Task: estimate the PBE result for the (010) surface plane of CuBiTeSe [Pmc21] (4.4 Å thin film).
Answer: mean nearest-neighbour (NN) spacing 2.500 Å, film thickness (nucleus to nucleus) 3.612 Å and smallest interatomic separation 2.389 Å

Task: estimate the PBEsol result for a (11-20)-oriented slab of cesium hexafluorobismuthate (CsBiF6) (around 8 angstroms thick, outermost fluorine swapped out for bromine).
Answer: mean nearest-neighbour (NN) spacing 2.220 Å, thickness t measured between outermost atomic centres 9.032 Å and minimum distance d_min from a substitution site to any atom in the rest of the slab 2.561 Å